Computed values

At the r2SCAN level, a Ga atom (bonded to 5 O; to 4 O without the defect; 3.51 Å from the defect) at an O vacancy (charge +2; the missing O was bonded to 3 Ga; nearest metals Ga at 1.7 Å, Ga at 1.9 Å, Zn at 3.1 Å, Zn at 3.3 Å and Ga at 3.4 Å) in amorphous In-Ga-Zn oxide (In:Ga:Zn = 1:3:2) (remark: not checked against measurements; a learned potential made the glass; includes a lasting rearrangement of the glass; without the cell's charged background, about 0.2 eV higher per unit of positive charge; with the core hole its sign may differ) shows an initial-state chemical shift of the Ga 1s binding energy from its mean in the defect-free film of -0.19 eV and a Ga 1s BE shift (initial state only, same atom, defective minus pristine) of -0.32 eV.
At the r2SCAN level, a Ga atom (bonded to 4 O; 3.35 Å from the defect) at an O vacancy holding one H (charge +1; as H on metal; the missing O was bonded to 4 Zn; nearest metals Zn at 1.9 Å, Zn at 2.1 Å, Zn at 2.4 Å, Zn at 2.8 Å and Zn at 2.9 Å) in amorphous In-Ga-Zn-O (In:Ga:Zn = 1:1:4) (remark: not checked against measurements; a learned potential made the glass; without the cell's charged background, about 0.2 eV higher per unit of positive charge; with the core hole its sign may differ) shows an initial-state chemical shift of the Ga 1s binding energy from its mean in the defect-free film of -0.12 eV and a Ga 1s BE shift (initial state only, same atom, defective minus pristine) of 0.04 eV.
According to r2SCAN, a Ga atom (bonded to 4 O; 3.61 Å from the defect) at interstitial H (charge -1; as H on metal; nearest metals Zn at 1.6 Å, Zn at 1.7 Å, Zn at 3.0 Å, Ga at 3.1 Å and Zn at 3.2 Å) in am-InGaZnO4 (remark: not checked against measurements; a learned potential made the glass; usually not the lowest form at this charge; without the cell's charged background, about 0.2 eV higher per unit of positive charge; with the core hole its sign may differ) has an initial-state chemical shift of the Ga 1s binding energy from its mean in the defect-free film of -0.15 eV and a Ga 1s BE shift (initial state only, same atom, defective minus pristine) of -0.20 eV.
At the r2SCAN level, a Ga atom (bonded to 5 O; 3.78 Å from the defect) at an O vacancy (charge 0; the missing O was bonded to 2 In and 1 Ga; nearest metals Ga at 1.6 Å, In at 1.8 Å, In at 1.9 Å, In at 3.1 Å and Ga at 3.3 Å) in amorphous In-Ga-Zn-O (In:Ga:Zn = 4:2:3) (remark: not checked against measurements; a learned potential made the glass; with the core hole its sign may differ) shows an initial-state chemical shift of the Ga 1s binding energy from its mean in the defect-free film of -0.16 eV and a Ga 1s BE shift (initial state only, same atom, defective minus pristine) of 0.11 eV.
According to r2SCAN, a Ga atom (bonded to 5 O; 3.51 Å from the defect) at an O vacancy holding one H (charge -1; as H on metal; the missing O was bonded to 1 In and 2 Ga; nearest metals In at 1.5 Å, Ga at 1.7 Å, Ga at 2.7 Å, Ga at 3.5 Å and In at 3.7 Å) in amorphous oxide of In and Ga in the atomic ratio 1:1 (remark: not checked against measurements; a learned potential made the glass; metals trap two of the electrons, and in HSE06 such forms are almost never as stable as charge +1; without the cell's charged background, about 0.2 eV higher per unit of positive charge; with the core hole its sign may differ) has an initial-state chemical shift of the Ga 1s binding energy from its mean in the defect-free film of -0.02 eV and a Ga 1s BE shift (initial state only, same atom, defective minus pristine) of -0.16 eV.
At the r2SCAN level, a Ga atom (bonded to 4 O; 2.39 Å from the defect) at an O vacancy (charge +2; the missing O was bonded to 3 Ga; nearest metals Ga at 2.4 Å, Ga at 2.5 Å, Ga at 2.6 Å, Ga at 2.8 Å and Zn at 3.0 Å) in amorphous Ga-Zn oxide (Ga:Zn = 2:1) (remark: not checked against measurements; a learned potential made the glass; includes a lasting rearrangement of the glass; without the cell's charged background, about 0.2 eV higher per unit of positive charge; with the core hole its sign may differ) shows an initial-state chemical shift of the Ga 1s binding energy from its mean in the defect-free film of -0.36 eV and a Ga 1s BE shift (initial state only, same atom, defective minus pristine) of -0.01 eV.
According to r2SCAN, a Ga atom (bonded to 4 O; to 5 O without the defect; 2.25 Å from the defect) at an O vacancy (charge 0; the missing O was bonded to 3 Ga; nearest metals Ga at 1.5 Å, Ga at 1.6 Å, Ga at 2.2 Å, Ga at 3.4 Å and Ga at 3.5 Å) in amorphous Ga2O3 (remark: not checked against measurements; a learned potential made the glass; with the core hole its sign may differ) has an initial-state chemical shift of the Ga 1s binding energy from its mean in the defect-free film of 0.09 eV and a Ga 1s BE shift (initial state only, same atom, defective minus pristine) of 0.17 eV.
According to r2SCAN, a Ga atom (bonded to 4 O; 3.48 Å from the defect) (the lower in shift of 2 such) at interstitial H (charge +1; as a hydroxyl; nearest metals Zn at 2.3 Å, Zn at 2.3 Å, In at 2.6 Å, Ga at 2.8 Å and In at 3.0 Å) in amorphous In-Ga-Zn oxide (In:Ga:Zn = 2:1:1) (remark: not checked against measurements; a learned potential made the glass; without the cell's charged background, about 0.2 eV higher per unit of positive charge; with the core hole its sign may differ) has an initial-state chemical shift of the Ga 1s binding energy from its mean in the defect-free film of 0.28 eV and a Ga 1s BE shift (initial state only, same atom, defective minus pristine) of -0.04 eV.
According to r2SCAN, a Ga atom (bonded to 4 O; to 5 O without the defect; 2.40 Å from the defect) at an O vacancy (charge +2; the missing O was bonded to 2 In, 1 Ga and 1 Zn; nearest metals In at 2.1 Å, In at 2.3 Å, Ga at 2.4 Å, Zn at 2.9 Å and Ga at 3.3 Å) in amorphous In-Ga-Zn oxide (In:Ga:Zn = 3:1:2) (remark: not checked against measurements; a learned potential made the glass; includes a lasting rearrangement of the glass; without the cell's charged background, about 0.2 eV higher per unit of positive charge; with the core hole its sign may differ) has an initial-state chemical shift of the Ga 1s binding energy from its mean in the defect-free film of 0.15 eV and a Ga 1s BE shift (initial state only, same atom, defective minus pristine) of 0.03 eV.
According to r2SCAN, a Ga atom (bonded to 4 O; 3.66 Å from the defect) at an O vacancy holding one H (charge +1; as H on metal; the missing O was bonded to 3 Ga; nearest metals Ga at 1.8 Å, Ga at 2.2 Å, Ga at 2.3 Å, Ga at 2.8 Å and Ga at 3.4 Å) in amorphous In-Ga oxide (In:Ga = 1:5) (remark: not checked against measurements; a learned potential made the glass; without the cell's charged background, about 0.2 eV higher per unit of positive charge; with the core hole its sign may differ) has an initial-state chemical shift of the Ga 1s binding energy from its mean in the defect-free film of -0.08 eV and a Ga 1s BE shift (initial state only, same atom, defective minus pristine) of 0.13 eV.
According to r2SCAN, a Ga atom (bonded to 5 O; 3.56 Å from the defect) at an O vacancy holding one H (charge +1; as H on metal; the missing O was bonded to 1 In and 2 Ga; nearest metals Ga at 1.8 Å, In at 2.2 Å, Ga at 2.9 Å, Ga at 3.4 Å and Ga at 3.6 Å) in amorphous In-Ga-Zn oxide (In:Ga:Zn = 2:3:1) (remark: not checked against measurements; a learned potential made the glass; includes a lasting rearrangement of the glass; without the cell's charged background, about 0.2 eV higher per unit of positive charge; with the core hole its sign may differ) has an initial-state chemical shift of the Ga 1s binding energy from its mean in the defect-free film of -0.17 eV and a Ga 1s BE shift (initial state only, same atom, defective minus pristine) of -0.15 eV.
At the r2SCAN level, a Ga atom (bonded to 4 O; 3.25 Å from the defect) at an O vacancy (charge +2; the missing O was bonded to 2 Ga and 1 Zn; nearest metals Zn at 2.1 Å, Ga at 2.7 Å, Ga at 2.9 Å, Ga at 3.3 Å and Ga at 3.3 Å) in amorphous In-Ga-Zn-O (In:Ga:Zn = 1:2:1) (remark: not checked against measurements; a learned potential made the glass; includes a lasting rearrangement of the glass; without the cell's charged background, about 0.2 eV higher per unit of positive charge; with the core hole its sign may differ) shows an initial-state chemical shift of the Ga 1s binding energy from its mean in the defect-free film of 0.29 eV and a Ga 1s BE shift (initial state only, same atom, defective minus pristine) of 0.03 eV.
According to r2SCAN, a Ga atom (with a share of the trapped electrons; neighbours O at 1.86, 1.88 and 1.93 Å; nearest metal Ga at 2.45 Å; 1.53 Å from the defect) at an O vacancy (charge 0; the missing O was bonded to 3 Ga; nearest metals Ga at 1.5 Å, Ga at 1.9 Å, Ga at 2.5 Å, Ga at 3.1 Å and Ga at 3.5 Å) in amorphous Ga-Zn oxide (Ga:Zn = 5:1) (remark: not checked against measurements; a learned potential made the glass; with the core hole its sign may differ) has an initial-state chemical shift of the Ga 1s binding energy from its mean in the defect-free film of -0.19 eV and a Ga 1s BE shift (initial state only, same atom, defective minus pristine) of -0.16 eV.
At the r2SCAN level, a Ga atom (bonded to 4 O; 2.51 Å from the defect) at interstitial H (charge -1; as H on metal; nearest metals Ga at 1.5 Å, Ga at 2.5 Å, In at 2.6 Å, In at 3.0 Å and In at 3.1 Å) in amorphous In-Ga-Zn-O (In:Ga:Zn = 2:2:1) (remark: not checked against measurements; a learned potential made the glass; usually not the lowest form at this charge; includes a lasting rearrangement of the glass; without the cell's charged background, about 0.2 eV higher per unit of positive charge; with the core hole its sign may differ) shows an initial-state chemical shift of the Ga 1s binding energy from its mean in the defect-free film of 0.06 eV and a Ga 1s BE shift (initial state only, same atom, defective minus pristine) of -0.04 eV.
According to r2SCAN, a Ga atom (bonded to 4 O; 3.39 Å from the defect) at interstitial H (charge +1; as a hydroxyl; nearest metals Ga at 2.3 Å, In at 2.5 Å, In at 2.5 Å, Ga at 2.7 Å and Ga at 2.9 Å) in amorphous oxide of In and Ga in the atomic ratio 1:2 (remark: not checked against measurements; a learned potential made the glass; without the cell's charged background, about 0.2 eV higher per unit of positive charge; with the core hole its sign may differ) has an initial-state chemical shift of the Ga 1s binding energy from its mean in the defect-free film of 0.32 eV and a Ga 1s BE shift (initial state only, same atom, defective minus pristine) of -0.03 eV.
According to r2SCAN, a Ga atom (bonded to 4 O; 3.18 Å from the defect) at an O vacancy (charge 0; the missing O was bonded to 1 In, 2 Ga and 1 Zn; nearest metals Ga at 1.6 Å, Ga at 1.7 Å, Zn at 1.8 Å, In at 2.8 Å and Ga at 3.2 Å) in amorphous In-Ga-Zn-O (In:Ga:Zn = 1:3:6) (remark: not checked against measurements; a learned potential made the glass; with the core hole its sign may differ) has an initial-state chemical shift of the Ga 1s binding energy from its mean in the defect-free film of 0.21 eV and a Ga 1s BE shift (initial state only, same atom, defective minus pristine) of 0.00 eV.
At the r2SCAN level, a Ga atom (bonded to 4 O; 3.44 Å from the defect) at interstitial H (charge +1; as a hydroxyl; nearest metals In at 2.4 Å, Ga at 2.6 Å, In at 2.7 Å, In at 2.9 Å and Ga at 3.2 Å) in amorphous oxide of In and Ga in the atomic ratio 3:1 (remark: not checked against measurements; a learned potential made the glass; without the cell's charged background, about 0.2 eV higher per unit of positive charge; with the core hole its sign may differ) shows an initial-state chemical shift of the Ga 1s binding energy from its mean in the defect-free film of -0.04 eV and a Ga 1s BE shift (initial state only, same atom, defective minus pristine) of 0.06 eV.
At the r2SCAN level, a Ga atom (bonded to 4 O; to 5 O without the defect; 2.18 Å from the defect) at an O vacancy holding two H (charge +2; as one H on metal and a hydroxyl; the missing O was bonded to 1 In, 1 Ga and 2 Zn; nearest metals Zn at 1.8 Å, Zn at 2.0 Å, Ga at 2.2 Å, In at 2.9 Å and Zn at 3.3 Å) in amorphous In-Ga-Zn-O (In:Ga:Zn = 2:1:2) (remark: not checked against measurements; a learned potential made the glass; without the cell's charged background, about 0.2 eV higher per unit of positive charge; with the core hole its sign may differ) shows an initial-state chemical shift of the Ga 1s binding energy from its mean in the defect-free film of 0.49 eV and a Ga 1s BE shift (initial state only, same atom, defective minus pristine) of 0.75 eV.
According to r2SCAN, a Ga atom (neighbours O at 1.82, 1.83, 1.87 and 1.89 Å; nearest metal Zn at 2.93 Å) in amorphous In-Ga-Zn-O (In:Ga:Zn = 5:1:6) (defect-free, quenched sample 1) (remark: not checked against measurements; a learned potential made the glass) has an initial-state chemical shift of the Ga 1s binding energy from its mean in the defect-free film of 0.19 eV.
According to r2SCAN, a Ga atom (bonded to 4 O; 3.66 Å from the defect) at interstitial H (charge -1; as H on metal; nearest metals Zn at 1.7 Å, Zn at 1.7 Å, Zn at 2.6 Å, Ga at 2.6 Å and Zn at 3.4 Å) in amorphous oxide of Ga and Zn in the atomic ratio 1:2 (remark: not checked against measurements; a learned potential made the glass; usually not the lowest form at this charge; without the cell's charged background, about 0.2 eV higher per unit of positive charge; with the core hole its sign may differ) has an initial-state chemical shift of the Ga 1s binding energy from its mean in the defect-free film of -0.25 eV and a Ga 1s BE shift (initial state only, same atom, defective minus pristine) of 0.01 eV.
At the r2SCAN level, a Ga atom (bonded to 4 O; 3.95 Å from the defect) at an O vacancy (charge +2; the missing O was bonded to 2 Ga and 1 Zn; nearest metals Zn at 1.9 Å, Ga at 2.2 Å, Zn at 2.5 Å, Zn at 2.6 Å and Ga at 2.9 Å) in amorphous In-Ga-Zn oxide (In:Ga:Zn = 1:1:2) (remark: not checked against measurements; a learned potential made the glass; includes a lasting rearrangement of the glass; without the cell's charged background, about 0.2 eV higher per unit of positive charge; with the core hole its sign may differ) shows an initial-state chemical shift of the Ga 1s binding energy from its mean in the defect-free film of 0.02 eV and a Ga 1s BE shift (initial state only, same atom, defective minus pristine) of 0.20 eV.